DFT results

rhombohedral Al2O3 [R-3c], decohesion at a (01-12) layer of silicon atoms substituting for aluminum, corundum-type structure, 2.05 Si per nm² or 1 per 2 primitive cells of the plane, neutral cell, cut between atomic planes 1.35 Å apart, with O outermost on both sides
functional: HSE06 on r²SCAN geometries
remark: not checked against measurements; may depend on the slab's thickness
segregation energy per Si atom from the bulk to the relaxed fracture surface (negative for an embrittler): -2.75 eV
relative change in relaxed work of separation with respect to the pure crystal: -24.8 %
relaxed cleavage energy (sum over both faces): 2.73 J/m2